Q: What does HSE06 give for NiAs-type aluminum phosphide (P6_3/mmc)?
A: The cell volume per atom is 15.9 Å3/atom.

Q: What does HSE06 give for Nb10FeCo (I4/mmm)?
A: The D(E) averaged from about 0.4 eV below to about 0.4 eV above E_F is 0.825 states/eV per atom, the spin polarisation in the vicinity of the Fermi level is 11.48 %, the maximum local spin moment is 2.892 μB and the Nb5Fe–Nb5Co mixing energy (P4/mmm endmembers as reference) is -90.87 meV atom⁻¹.

Q: What does r2SCAN give for ordered Sc0.75Al0.25N (Cmmm) (-1% equibiaxial strain in (001))?
A: The strain energy E_s is 3.667 meV atom⁻¹ and the ⟨σ_∥⟩ (tension positive) is -5.193 GPa.

Q: What does PBEsol give for GeSiO4 (I41md) (-2% uniaxial strain along [110])?
A: The wavenumber of the lowest-lying optical phonon at the Brillouin zone centre (negative if imaginary) is 187.2 cm^-1, the average lattice thermal conductivity at 300 K is 31.81 W m⁻¹ K⁻¹, the lattice thermal conductivity perpendicular to the c axis at 300 K is 28.28 W m⁻¹ K⁻¹, the κ_ph ∥ c at 300 K is 38.85 W m⁻¹ K⁻¹ and the directionally averaged lattice thermal conductivity at 300 K without isotope scattering is 33.05 W m⁻¹ K⁻¹.

Q: What does r2SCAN give for B3N2As (P3m1) (at 2 gigapascals)?
A: The lattice parameter a is 2.839 angstrom, the c lattice constant is 7.077 angstrom, the density ρ is 4.550 g/cc, the nearest-neighbor distance averaged over all atoms is 1.630 angstrom, the shortest As–X distance (X in the first shell) is 1.888 angstrom and the largest As–ligand distance in the first coordination shell is 2.060 angstrom.

Task: estimate the SevenNet-0 (machine-learned potential) result for BeZnGeSiAs4 (I-4).
Answer: Hill shear modulus 20.94 GPa, modulus of elasticity (Hill average) 56.60 GPa, elastic modulus C11 83.35 GPa, elastic modulus C12 54.69 GPa, elastic modulus C13 52.11 GPa and elastic modulus C33 86.69 GPa

Task: estimate the r²SCAN+SOC result for Cu2ZnSnSeTe3 (Cm) (+2% equibiaxial strain in (001)).
Answer: calculated band gap E_g 0.00 eV

Q: What does DD-r²SCANH give for CsKBrI (R3m) (+2% uniaxial strain along [0001])?
A: The calculated E_g^dir is 6.490 eV.

Q: What does HSE06 give for CuSiPS (R3m) (remark: doubtful: it includes the strain energy of another functional's geometry)?
A: The ΔE_f is -0.42 eV atom⁻¹.

Task: estimate the rSCAN result for Pb2ZrNbO6 (R3m).
Answer: ΔE_f -2.44 eV atom⁻¹

Q: What does GW (G₀W₀@HSE06) give for Cu2CdSiSTe2Se (Cm) ([100]–[010] shear strain: +2.4%)?
A: The calculated band gap E_g is 1.28 eV.

Task: estimate the PBEsol result for SbGa3Se4Te2 (Cm).
Answer: cell volume per atom 28.3 Å3/atom

Q: What does TASK give for indium(I) iodide (Cmcm)?
A: The calculated E_g^dir is 2.624 eV.

Task: estimate the PET-OMAD-S (machine-learned potential) result for ordered Ge0.25Sn0.75O2 (C2/m) (remark: without LO-TO splitting).
Answer: top zone-centre optical mode 745 cm^-1

Q: What does HSE06 give for Ti3CO8 (P1)?
A: The calculated E_g^dir is 5.143 eV and the hole effective mass (harmonic mean over directions) is 3.291 mₑ.

Q: What does r2SCAN give for Hf2GaN (R3m) (at 5 gigapascals)?
A: The volumetric strain is -2.780 %.

Task: estimate the rVV10 result for germanium monoxide (P6_3mc).
Answer: wavenumber of the lowest-lying optical phonon at the Brillouin zone centre (negative if imaginary) 29.03 cm^-1

Q: What does HSE06 give for Pb3ZnSe4 (I-42m)?
A: The ΔE_f is -0.46 eV atom⁻¹.

Task: estimate the r2SCAN result for Hg4CdSe2Te3 (Imm2).
Answer: wavenumber of the lowest-lying optical phonon at the Brillouin zone centre (negative if imaginary) 11.47 cm^-1

Q: What does HSE06+D3(BJ) give for arsenic triselenide (C2/m) (-1.5% uniaxial deformation along [010], cell otherwise fixed)?
A: The calculated E_g^dir is 1.063 eV.
When unstrained As2Se3 (phase not stated) is measured, the smallest direct gap is 2.0 eV (single crystal, 300 K, optical absorption).

Task: estimate the PBEsol result for InAl4P4N (R3m).
Answer: wavenumber of the lowest-lying optical phonon at the Brillouin zone centre (negative if imaginary) 48.56 cm^-1

Task: estimate the PET-MAD-S 1.6+D3(BJ) (machine-learned potential) result for In2Ga2S3Se (P3m1) (at 3 gigapascals).
Answer: wavenumber of the lowest-lying optical phonon at the Brillouin zone centre (negative if imaginary) 29.66 cm^-1

Q: What does r2SCAN give for CaNiO2 (Cmcm)?
A: The magnetization M is 0.00 μB/atom.

Q: What does HSE06 give for SbAlB2P4 (Pm) (with the lattice vectors of GaAlB2P4)?
A: The calculated band gap E_g is 0.00 eV.